DFT results

crystal  space group  case  method  result
BaAgPS4  I-4  -  HSE06+BSE  electron–hole binding energy of the lowest direct excitonic state 0.713 eV; lowest dipole-allowed exciton energy 3.017 eV; spectral reflectance at 589 nm 15.84 %; n(589 nm) 2.322
C10H10Cl2CdN6O2  P-1  -  HSE06+BSE  electron–hole binding energy of the lowest direct excitonic state 2.203 eV
CsICl6  R-3  -4.5% biaxial strain in the (0001) plane  HSE06+BSE  electron–hole binding energy of the lowest direct excitonic state 1.419 eV; lowest dipole-allowed exciton energy 2.302 eV; photon energy at which the absorption coefficient reaches 10 μm⁻¹ 2.283 eV
Ba3SrTaNbO9  P3m1  +1% biaxial strain in the (0001) plane  G0W0+BSE  electron–hole binding energy of the lowest direct excitonic state 0.762 eV; lowest dipole-allowed exciton energy 4.803 eV; RI at 589 nm (incl. excitons) 2.099